First-principles data

Task: estimate the Stillinger-Weber (force field) result for Cd3Zn2Te4Se (space group Cm).
Answer: average volume per atom 30 Å³ per atom

Q: What does TASK give for a neutral mercury-site vacancy (site 2 of 2) in MgCdHgS3 (space group Cm, no. 8) (24-atom supercell) (remark: doubtful: the moment doesn't fit the electron count, so bands are partly filled on this k-mesh)?
A: The total magnetization of the cell is 1.778 μ_B and the largest atomic spin magnetic moment is 0.334 μ_B.

Q: What does r²SCAN give for TiTaWAl (space group P4mm, no. 99)?
A: The average volume per atom is 16 Å³ per atom.

Q: What does HSE give for the (010) Ag3Zn3Al2 surface (space group C2/m, no. 12) (thickness t = 4.6 Å) (remark: doubtful: it includes the strain energy of another functional's geometry)?
A: The surface energy σ is 0.7 J m⁻².

Task: estimate the HSE result for the (010) NiAgIn2 surface (space group Imm2, no. 44) (thickness t = 4.3 Å) (remark: doubtful: the cells may differ in a second way, such as a distortion that only some of them made, so their differences needn't come from the stated change).
Answer: DOS within ~0.2 eV of E_F 0.527 states/eV per atom

Task: estimate the HISS result for BaAgPdZn2 (space group F222, no. 22).
Answer: calculated E_gap 0.0 eV

Task: estimate the PET-MAD-S 1.6 (machine-learned potential) result for the (100) surface of CaIrGa3 (space group I4mm) (6.3 Å film) (remark: doubtful: the cell's symmetry or starting geometry may have kept it from a lower structure).
Answer: surface energy σ 1.1 J m⁻²

Q: What does r2SCAN+SOC give for a mercury dopant on an indium site in Nb3In (space group P4/mmm, no. 123) (1 of 8 replaced)?
A: The ΔE_sub is 0.3 eV.

Q: What does HSEsol give for the (110) Zr3ZnN surface (space group Cmcm, no. 63) (thickness t = 9.5 Å)?
A: The work function Φ is 3.2 eV.

Task: estimate the HSE result for the (100) surface of Sr5SSe4 (space group I4/mmm) (6.5 Å film).
Answer: calculated minimum direct energy gap 1.842 eV

Q: What does HSE give for ordered Al0.5In0.5 (space group Pmma, no. 51) (remark: doubtful: it includes the strain energy of another functional's geometry)?
A: The mixing enthalpy (reference states: Al and In, both in space group P63/mmc) is 164.9 meV atom⁻¹.

Task: estimate the LDA result for Cu3Au-type Ni3In.
Answer: magnetization M 0.0 Bohr magnetons per atom

Q: What does SevenNet-l3i5 (machine-learned potential) give for a neutral oxygen-site vacancy in double perovskite MgLa2GeO6 (30-atom cell, chemical potentials of the pure elements)?
A: The E_form is 5.1 eV.

Q: What does r²SCAN give for a neutral gallium-site vacancy (8-fold site) in Sc5PdGa4 (space group P4/mmm, no. 123) (40-atom supercell)?
A: The DOS within ~0.4 eV of E_F is 0.527 states/eV per atom.

Q: What does r²SCAN give for Hf3Fe2Cu (space group P4/mmm, no. 123)?
A: The lattice parameter along the a axis is 3.115 Å and the cell length c is 9.720 Å.

Q: What does GGA-PBEsol give for B substituting for Ga in InGa2Al3P6 (space group P1) (1 in 6)?
A: The ΔE_sub is 1.0 eV.